| Formula | Method | Remark | Thermochemical threshold E_th(0 K) [eV] |
|---|---|---|---|
| gas-phase dissociative ionization e⁻ + MoCl2(OMe) → MoCl(OMe) + Cl⁺ + 2 e⁻ | r2SCAN-D4//ωB97X-D3(BJ) | not checked against measurements | 17.31 |
| formation of the H₂O⁺/W(CO)₄⁻ ion pair in electron collisions with free W(CO)₄(OH₂) molecules | PBE0-D3(BJ)//ωB97X-D3(BJ) | not checked against measurements | 11.51 |